Computed values

When NiCaO3(11-20) surface [R-3c] (5.3 Å thick film) is calculated with HSE06 (remark: doubtful: it includes the strain energy of another functional's geometry), the surface energy per unit area is 0.9 J/m^2.

When the (010) surface of B4NP2As [Cm] (4.6 Å film) is calculated with HSE06, the ionisation energy is 6.2 eV.

When O(N) (site 3 of 3) in TiHf6C4N3 [R3m] (substitution level 1/12) is calculated with PBEsol (remark: doubtful), the density of states within about 0.4 eV of the Fermi energy is 0.234 states/eV per atom.

When V(W)[0] (site 3 of 3) in W3NbTa2C6 [Cm] (24-atom supercell, referenced to the pure elements) is calculated with r²SCAN, the formation energy E_f is 4.9 eV.

When a neutral La vacancy (next to 3 S and 3 Se) in La8GeSe4S3 [R-3m] (32-atom cell, from the pure elements) is calculated with HSE06 (remark: doubtful: it includes the strain energy of another functional's geometry), the formation energy E_f is 2.2 eV.

We ran HSE06 on EuI2(100) surface [Pnma] (12.1 Å thick film) and found that its electron affinity χ is 2.5 eV.

When CrTa2C3 [P-3m1] is calculated with r²SCAN, the density of states within about 0.4 eV of the Fermi energy is 0.286 states/eV per atom, the spin polarization around the Fermi energy is 10.90 % and the highest spin magnetic moment among all atomic sites is 2.324 μB.

We ran r²SCAN on Pt5Mg2Sb [Pbam] and found that its a-axis length is 5.671 Å, its cell length b is 11.12 Å and its c lattice constant is 4.044 Å.

We ran PBEsol on Sn2MgCaO6 [R3] and found that its calculated band-gap energy is 2.7 eV.

When Cu4ScLa(10-10) surface [P6/mmm] (11.0 Å thick film) is calculated with PBEsol, the workfunction is 4.2 eV.

We ran PBEsol on cubic SnCa2 [Fm-3m] and found that its E_form is -0.6 eV per atom.

When Ti6GaC [R-3] is calculated with vdW-DF2 (remark: doubtful: it includes the strain energy of another functional's geometry), the E_form is -0.3 eV per atom.

When ordered Hf0.5Ti1.5N2Se [Cm] is calculated with r²SCAN, the density ρ is 6.628 g/cm^3, the mean distance to the closest neighbouring atom is 2.163 Å, the a-axis length is 14.18 Å, the cell length b is 3.478 Å, the c lattice constant is 5.997 Å and the β (conventional cell) is 114.8 degrees.

We ran r²SCAN+SOC on Ru2CeP2(100) surface [I4/mmm] (8.0 Å thick film) and found that its workfunction is 3.8 eV.

When the (10-10) surface of Hf5MoN6 [P-62m] (4.6 Å film) is calculated with PBEsol, the workfunction is 3.8 eV.

When IrMn5(10-10) surface [P-62m] (15.1 Å thick film) is calculated with HSE06, the calculated band-gap energy is 0.0 eV.